At the PBEsol level, P on the Ni site at the (101) twin boundary in MnP-type NiSi (0.99 solute atoms per nm²) (remark: not checked against measurements; a lower structure may exist) shows a most-stable-site segregation energy, bulk NiSi same-site reference, negative when bound of -1.94 eV.

According to ωB97M-V//r2SCAN+rVV10 with a CCSD(T) cluster correction, the etch step (*N)SiF3 + H2O(g) → *NH + SiF3(OH)(g) (H2O breaking the last Si-N back bond; once the site has reacted with 2 HF; the site also has a dative bond) on β-Si3N4(0001) with 6.0 NH2 and 6.0 NH per nm² (1.50 nm² cell) (remark: not checked against measurements; the reference surface relaxed to a lower form) has an adsorption energy of the reactant in the initial state, negative when bound of -0.52 eV, a reaction energy ΔE = E(separated products) − E(separated reactants) of -0.26 eV, a reaction energy from the separated reactants to the adsorbed products, before desorption of -1.00 eV and a reaction energy of the product desorption step of 0.74 eV.